Calculated properties

Task: estimate the r²SCAN result for V6P2N [C2/m].
Answer: interband ε2 at 0.5 eV 85, interband ε2 at 0.75 eV 58, interband ε2 at 1 eV 42, interband ε2 at 1.25 eV 35, interband ε2 at 1.5 eV 32 and interband ε2 at 2 eV 25

Task: estimate the r²SCAN result for monoclinic Ca2Ag3Ga [Cm].
Answer: average QTAIM charge of Ca 1.39 e, average QTAIM charge of Ag -0.78 e and average QTAIM charge of Ga -0.45 e

Q: What does r²SCAN give for Y3Zn2In9 [Immm]?
A: The interband ε2 at 0.5 eV is 106, the interband ε2 at 0.75 eV is 75, the interband ε2 at 1 eV is 63, the interband ε2 at 1.25 eV is 44, the interband ε2 at 1.5 eV is 37 and the interband ε2 at 2 eV is 29.

Task: estimate the r2SCAN+rVV10 result for tetragonal CaSb2P [P4mm].
Answer: free-carrier plasma energy without interband screening 4.72 eV, lowest bare plasma energy over all polarisations 1.27 eV, ħω of the lowest plasmon 15.09 eV, total solar absorptance of an opaque surface 50 %, T_lum (film thickness 10 nm) 42 % and spectral width of the indefinite-permittivity range 1.01 eV